Within r2SCAN+rVV10, cubic CaTe(100) on a rhombohedral TlErS2(0001) substrate is found to have a work of separation of 0.19 J/m², a shortest distance across of 3.45 Å and an interface dipole of 0.00 eV.
Within r2SCAN, the Zr2Pd/Ga2AsSb(110) metal-semiconductor junction is found to have an interface energy of -0.12 J/m².
monoclinic TaON(100) with a tetragonal HfO2(001) overlayer was studied in r2SCAN+rVV10 with HSE06 band edges, where its valence offset (film less substrate) equals -1.79 eV and its conduction offset (film less substrate) equals 1.44 eV.
Pd(111) on PtCoO2(11−20) (delafossite structure) was studied in r2SCAN+rVV10, where its work of separation equals 2.46 J/m², its work of adhesion (at most twice the metal's surface energy) equals 2.46 J/m², its contact angle equals 73 degrees and its spacing equals 2.09 Å.
Within r2SCAN, the crystalline Hf3MoN4/a-ZrO2 interface, with 7 O/nm² at the interface (remark: a learned potential made the glass) is found to have a work function of the parted electrode of 5.479 eV.
Within r2SCAN with HSE06 band edges, the crystalline MoC/a-ZrO2 interface, with 4.5 O/nm² at the interface (remark: a learned potential made the glass; doubtful) is found to have a hole barrier of 3.818 eV.
Within r2SCAN with HSE06 band edges, MoSi2 on BP(110) (remark: this method failed a lab check: a barrier's change between two contacts on one III–V crystal; this method failed a lab check: a barrier's change between two nitrides or other such compounds on Si or Ge) is found to have an electron barrier of 1.53 eV and a hole barrier of 0.42 eV.
Within r2SCAN, the RuSb/GaN(0001) metal-semiconductor junction is found to have an interface energy of 1.67 J/m².
Fm-3m NbN(100) on P63cm YInO3(10-10) was studied in r2SCAN+rVV10 (remark: this method failed a lab check: work of separation), where its work of separation equals 1.96 J/m².
Within HSE06, P in place of Si at the interface of NiSi2(001) on Si(001) (1.69×10¹⁴ per cm²) (remark: the Fermi level reaches a band edge; an idealized interface; the same calculation in r2SCAN failed its lab check) is found to have an electron barrier of -0.04 eV and a hole barrier of 1.19 eV.
Within r2SCAN+rVV10, hexagonal CdSe(10-10) on a SiC(110) (F-43m) substrate is found to have a work of separation of 1.02 J/m², a shortest distance across of 2.28 Å and an interface dipole of 0.32 eV.
Within r2SCAN with HSE06 band edges, AuIn2 on GaAs(001) (remark: this method failed its lab check) is found to have an electron barrier of 0.85 eV and a hole barrier of 0.37 eV.
substitutional Se on the Ge or Si site at the SiO2/Si0.5Ge0.5(001) heterointerface (1.62×10¹⁴ per cm²) was studied in r2SCAN (remark: another sort of site lies lower; energies inside the oxide are probably several eV too high; a lone dopant may differ; an idealized interface; this method failed its lab check), where its energy relative to the main interface site (in place of Ge, in the interior of Si0.5Ge0.5) equals 0.73 eV, its energy relative to the main interface site (in place of Si, in the interior of Si0.5Ge0.5) equals 0.86 eV, its energy relative to the main interface site (in place of Si, in the sixth atomic layer of Si0.5Ge0.5) equals 0.90 eV, its energy relative to the main interface site (in place of Ge, in the third atomic layer of Si0.5Ge0.5) equals 0.86 eV, its energy relative to the main interface site (in place of Si, in the third atomic layer of Si0.5Ge0.5) equals 0.52 eV and its energy relative to the main interface site (in place of Ge, in the second atomic layer of Si0.5Ge0.5) equals 0.13 eV.
Within r2SCAN, ScNiSi on diamond(110) is found to have an interface energy of 3.90 J/m².
CaFe2O4-type SrY2O4(100) on a rhombohedral CrGeTe3(0001) substrate was studied in r2SCAN+rVV10, where its work of separation equals 0.33 J/m², its shortest distance across equals 3.30 Å and its interface dipole equals -0.55 eV.
a WSi2(110) contact to 1L-PtSe2 was studied in r2SCAN+rVV10 with HSE06 band edges (remark: this method failed a lab check: a barrier's change between two contacts, against spectra), where its electron barrier equals 0.883 eV and its hole barrier equals 0.858 eV.
the V3B2/AlGaAs2(001) metal-semiconductor junction was studied in r2SCAN, where its interface energy equals 1.21 J/m².
the Gd3Si5/Si(001) metal-semiconductor junction, with Y segregated at the interface was studied in r2SCAN with HSE06 band edges (remark: this method failed its lab check; 4f levels left out), where its electron barrier equals 0.29 eV and its hole barrier equals 0.83 eV.
fcc Pt(110) on a cubic InSb(110) substrate was studied in r2SCAN+rVV10, where its shortest distance across equals 2.53 Å and its interface dipole equals 1.07 eV.
Within r2SCAN, H_i at the C49-TiSi2(131)/Si(111) interface (1.3×10¹⁴ per cm²) (remark: an idealized interface; this method failed its lab check) is found to have an energy relative to the main interface site (as an interstitial, in the interior of Si) of 1.65 eV, an energy relative to the main interface site (as an interstitial, in the interface) of 0.00 eV, an energy relative to the main interface site (as an interstitial, in the interior of C49-TiSi2) of 1.16 eV and an energy relative to the main interface site (in place of Si, in the interior of C49-TiSi2) of 1.17 eV.
Within r2SCAN+rVV10 with HSE06 band edges, hexagonal WSe2(0001) with an orthorhombic Sr2PdO3(101) overlayer is found to have a valence offset (film less substrate) of 0.14 eV and a conduction offset (film less substrate) of 0.76 eV.
the Sc5Si3/Si(111) metal-semiconductor junction was studied in r2SCAN with HSE06 band edges (remark: this method failed its lab check), where its electron barrier equals 0.17 eV and its hole barrier equals 0.95 eV.
Within r2SCAN+rVV10, tetragonal MoSi2(001) on a cubic RbCl(100) substrate is found to have a shortest distance across of 3.86 Å and an interface dipole of 0.47 eV.
cubic PtSn2(111) on a tetragonal K2HgO2(001) substrate was studied in r2SCAN+rVV10, where its shortest distance across equals 2.29 Å and its interface dipole equals 2.89 eV.
Within r2SCAN+rVV10 with HSE06 band edges, hexagonal Sc2O2S(0001) with a rhombohedral BaNiF6(11-20) overlayer is found to have a valence offset (film less substrate) of -3.37 eV and a conduction offset (film less substrate) of -2.63 eV.
Within r2SCAN, the Sc5Si3/Ge(110) metal-semiconductor junction is found to have an interface energy of -0.59 J/m².
Within r2SCAN+rVV10, orthorhombic BaTiO3(100) on a SiC(110) (F-43m) substrate is found to have a work of separation of 2.30 J/m², a shortest distance across of 1.64 Å and an interface dipole of -1.26 eV.
Within r2SCAN+rVV10, Mo(110) on β-silicon nitride-structured Si3N4(10−10) is found to have a spacing of 1.74 Å.
Within r2SCAN+rVV10, rhombohedral NdAlO3(10-14) on a cubic KHgF3(110) substrate is found to have a work of separation of 1.88 J/m², a shortest distance across of 1.81 Å and an interface dipole of 1.30 eV.
the TiIr/In2AsP(001) metal-semiconductor junction was studied in r2SCAN with HSE06 band edges (remark: this method failed its lab check), where its electron barrier equals -0.27 eV and its hole barrier equals 1.02 eV.
tetragonal TaTe4(100) on a monoclinic Ba3As14(001) substrate was studied in r2SCAN+rVV10, where its shortest distance across equals 2.83 Å and its interface dipole equals 0.16 eV.
Measurements on Ru on GaN find a Schottky barrier for electrons of 1.04 eV (n-type, Pt/Ru bilayer contact, C-V). Within r2SCAN+rVV10 with HSE06 band edges, P63/mmc Ru(0001) on F-43m GaN(110) (remark: this method failed a lab check: a barrier's change between two metals on one substrate) is found to have an electron barrier of 0.98 eV and a hole barrier of 2.03 eV.